Simulation summary

Compound, Symmetry, Case, Functional, Result
Al5PtCo2Ru2, P4mm, -, PBE, unit cell dimension a 2.985 angstrom; cell parameter along the c axis 14.63 angstrom; mass per unit volume 8.279 g cm⁻³; average nearest-neighbor distance 2.538 angstrom; shortest Pt–neighbor distance in the first coordination shell 2.644 angstrom; distance from Pt to its farthest first-shell neighbor 3.051 angstrom
zincblende AlP, -, under biaxial strain of -2.4% in the (110) plane, SevenNet-l3i5+D3(BJ) (machine-learned potential), strain energy 13.01 meV/atom; mean in-plane stress (negative in compression) -4.351 GPa